According to HSE06, Fr2RbAmCl6 in Fm-3m has a calculated bandgap of 3.12 eV.
According to r2SCAN+rVV10, Tl₃IBrF in P2₁/m has a m_h* (∥ b) of 0.66 m₀, an effective hole mass along a direction 7° from the a axis of 0.71 m₀ and a hole eff. mass (7° from ab-plane normal) of 3.5 m₀.